silanol-terminated α-quartz SiO₂(0001) slab (geminal SiOH: 9.7 nm⁻²), C atom (in C12H33N4Zr; bonded to 3 H and N; one of 4 alike) of reacted Zr(NEtMe)4 (turned into C12H33N4Zr (with H from the slab, on O)), areal coverage of 0.70 per square nanometer
functional: r2SCAN ΔSCF on r2SCAN+rVV10 geometries
remark: its lab check passed, but had no case like this; other products may be lower
BE(C 1s) relative to E_vac of the surface prior to adsorption (single-line experimental calibration): 290.68 eV

rhombohedral ZnInGaO₄ in R3m, Naᵢ
functional: DFT (r2SCAN)
QTAIM charge of the Na atom with the defect in the +1 charge state: 0.83 e